According to HSE06, indium-doped wurtzite Al0.75Sc0.25N (4.17% of cation sites) (zero stress, one Al34Sc12In2N48 special quasirandom structure (SQS), single-domain) (remark: not checked against measurements) has an elastic constant C11 of 326 GPa, an elastic constant C12 of 145 GPa, an elastic constant C13 of 127 GPa, an elastic constant C33 of 252 GPa and an elastic constant C44 of 103 GPa.
At the RPBE level, Ti at the coincidence interface of Ru(0001) with Ti(0001) (one solute atom per 1.01 nm², with Ti strained 2.2% and 2.2% to fit a 16:13 surface-cell match at 13.9° rotation) (remark: not checked against measurements; an idealized interface, with no sites tried inside the Ti) shows a ΔE_seg for the most stable segregation site, bulk Ru substitutional reference (negative = attractive) of -0.24 eV.
At the HSE06 on r²SCAN geometries level, a Ga atom (bonded to 4 O; 3.42 Å from the defect) at interstitial H (charge -1; as H on metal; nearest metals Zn at 1.7 Å, Zn at 1.8 Å, Zn at 2.7 Å, Zn at 3.1 Å and Zn at 3.2 Å) in a-InGaZnO (In:Ga:Zn = 5:1:6) (remark: such values missed their lab check; a learned potential made the glass; usually not the lowest form at this charge) shows a ⁷¹Ga QCC (C_Q) of -10.7 MHz.
According to r²SCAN, the nitrogen-silicon pair (N_i–Si_Ga) in GaN (gallium mononitride) (charge 0, Cs symmetry, local vibrational mode: the 2nd highest of 11) has a harmonic vibrational wavenumber of 950 cm⁻¹, a localised-mode wavenumber in the harmonic approximation for ¹⁵N rather than ¹⁴N on the defect's N site of 931 cm⁻¹, a harmonic vibrational frequency with silicon-30 substituted for the defect's silicon-28 atom of 947 cm⁻¹ and an ω_harm (¹⁴N → ¹⁵N at an N 1.45 Å from the defect N) of 943 cm⁻¹.
At the r²SCAN+rVV10 level, a freestanding (0001)-oriented film of wurtzite AlN (P63mc, 10 cation layers thick) (OH⁻/H⁺ adsorbed on the positive/negative polar surface, 3 of each per 2×2 supercell of area 33 Å²) (remark: not checked against measurements) shows an average M–N_3c bond length on the negative polar face of 1.81 Å, a mean QTAIM charge of N coordinated by 3 cations at the negative-polarization surface of -2.36 e, an average bond length of NH coordinated to 3 cations on the negatively polarized surface of 1.90 Å and a mean Bader charge of μ_3-NH on the face at the negative end of the polarization of -1.63 e.
According to HSE06, Rh on Mo's site in free-standing monolayer 2H-MoSe2 (remark: the defect holds the carrier little better than the perfect sheet does; such values missed their lab check) has a transition level ε(-/2-) measured from the VBM of 2.38 eV, a transition level ε(-/2-) measured down from the CBM of -0.40 eV and an ε(-1/-2) vs. vacuum of -3.35 eV.
According to HSE06, a germanium dopant on a silicon site (Ge_Si) in zinc-blende carborundum (neutral charge state) has an isotropic on-site force constant of Ge of 26.0 eV/Å².
At the r²SCAN level, Cl substituting for Al at the coincidence interface of Al3Sc(111) with Ti(0001) (substituting for Al 0.5 Å from the interface plane, one solute atom per 0.87 nm², matched at 1:4 surface cells, rotated by 0°, Ti strained by -1.6% and -1.6%) (remark: not checked against measurements; an idealized interface, with no sites tried inside the Ti) shows a ΔE_seg from a substitutional site in bulk Al3Sc (negative = attractive) of -1.30 eV.
At the HSE06 level, an O atom (bonded to 3 Hf at 2.03 to 2.16 Å; 5.7 Å into the orthorhombic HfO2 from the interface) in a stack of orthorhombic HfO2(100) on amorphous SiO2 (remark: one small model of the interface) shows a q_O (IAO, ground state) of -0.79 e.
According to scalar-relativistic Hartree-Fock, an isolated pair of neutral Co and Rb atoms (lowest electronic state found, spin-unrestricted) (remark: unlike r2SCAN's) has a number of unpaired electrons (nα − nβ) at r = 1.3 Å of 2, a number of unpaired electrons (nα − nβ) at r = 1.4 Å of 2, a number of unpaired electrons (nα − nβ) at r = 1.5 Å of 2 and a number of unpaired electrons (nα − nβ) at r = 1.6 Å of 2.
At the PBE0-D3(BJ)/SMD//B3LYP-D4 level, the aqueous cleavage of the Si-O bond of Si(OH)2-O in the ring Si(OH)2O(Si(OH)2O) (a cluster model of strained SiO2) by HF with H3O⁺ (explicit solvation by 3 extra waters, 1 molar etchant in preassociated form, associative channel, distinct from the lowest channel identified) (remark: this method missed its lab check) shows a Gibbs free energy barrier at 25 °C (largest rise from the reactants or any preceding minimum) of 35.1 kJ mol⁻¹.
According to r²SCAN+rVV10, a Si atom (in C4H12NSi; bonded to 2 H and N, and to O of the surface) of the adsorbed product of the step O-H* + SiH2(NEt2)2 → O-SiH2(NEt2)* + HNEt2 on a-SiO2 with OH coverage of 4.1 nm⁻² (surface concentration Γ = 0.69 nm⁻²) (remark: one small patch, and a learned potential made the glass; the surface is metastable, as it has a lower form; the product may have lower forms) has a length of the Si–H bond of 1.48 Å, a length of the Si–N bond of 1.76 Å, a length of the Si-O bond to the substrate of 1.63 Å and a height along the surface normal, measured from the adsorbate-free slab's topmost heavy atom of 0.8 Å.
According to LAK, orthorhombic CoVB3 (space group #63) (relaxed using the r2SCAN functional, c the shortest axis and b the longest) has a ballistic conductance per unit area across the (001) plane of 0.652 ×10¹⁵ S/m², a ballistic conductance per unit area across the (100) plane of 0.636 ×10¹⁵ S/m², a ballistic conductance per unit area across the (010) plane of 0.337 ×10¹⁵ S/m², a ballistic conductance per unit area across the (110) plane of 0.628 ×10¹⁵ S/m², a ballistic conductance per unit area across the (101) plane of 0.618 ×10¹⁵ S/m² and a ballistic conductance per unit area across the (011) plane of 0.646 ×10¹⁵ S/m².
According to HSE06 on r²SCAN geometries, an additional sodium atom in the amorphous Al3O3N matrix (q = +1, mean over supercells) (remark: not checked against measurements; a learned potential made the glass; a lower path may be missing) has an overall barrier to travel 10 Å from the most stable position of 2.83 eV.
At the B2GP-PLYP-D3(BJ)//ωB97X-D3(BJ) level, the gas-phase dissociative ionization e⁻ + MoCl4(OEt) → MoCl3(OEt)⁺ + Cl + 2 e⁻ (remark: not checked against measurements) shows a thermodynamic threshold (T = 0 K) of 10.28 eV.
According to r²SCAN+rVV10, a Zr atom (in C6H18N3Zr; bonded to 3 N, and to 3 O of the surface) of reacted ZrCp(NMe2)3 (split into C6H18N3Zr (on Al and O) and C5H5 (on Al)) on Al2O3(0001) (α phase, clean surface) (surface concentration Γ = 0.73 nm⁻²) (remark: other products may be lower) has a shortest Zr–N bond of 2.01 Å, a Zr-N bond length (max) of 2.34 Å, a shortest Zr–O bond length to the surface of 2.16 Å, a longest Zr–O bond length to the surface of 2.24 Å and a height along the surface normal, measured from the adsorbate-free slab's topmost heavy atom of 1.5 Å.